First-principles data

r²SCAN with the gap of HSE06, with independent particles gives Ag2SiO3 [P212121] a largest principal value of the long-wavelength refractive index n$_{∞}$ of 2.02 and a single-oscillator energy E$_{0}$ of 7.0 eV.
r²SCAN+rVV10 with the gap of HSE06, with independent particles predicts that hexagonal Ba3 Bi1 N1 [P6$_{3}$/mmc] has a largest principal value of the long-wavelength refractive index n$_{∞}$ of 3.07 and a single-oscillator energy E$_{0}$ of 3.2 eV.
r²SCAN with the gap of HSE06, with independent particles gives CdGeO3 ilmenite [R-3] a largest principal value of the long-wavelength refractive index n$_{∞}$ of 1.96 and a single-oscillator energy E$_{0}$ of 9.4 eV.
r²SCAN with the gap of HSE06, with independent particles predicts that Pb3TiO5 [Pmmn] has a largest principal value of the long-wavelength refractive index n$_{∞}$ of 2.36 and a single-oscillator energy E$_{0}$ of 6.4 eV.